With r²SCAN, we obtain for a Ga atom (bonded to 4 O; 3.88 Å from the defect) at an O vacancy holding one H (charge +1; as H on metal; the missing O was bonded to 2 In and 1 Zn; nearest metals In at 2.0 Å, In at 2.1 Å, Zn at 2.2 Å, Zn at 3.1 Å and Ga at 3.2 Å) in low-density a-InGaZnO4 model with ρ = 5.24 g·cm⁻³ (remark: not checked against measurements; a learned potential made the glass; without the cell's charged background, about 0.2 eV higher per unit of positive charge; with the core hole its sign may differ) a Ga 1s binding energy shift in the initial-state approximation, relative to the Ga mean in the pristine film of 0.22 eV and a Ga 1s binding energy shift in the initial-state approximation, relative to the same atom without the defect of 0.21 eV.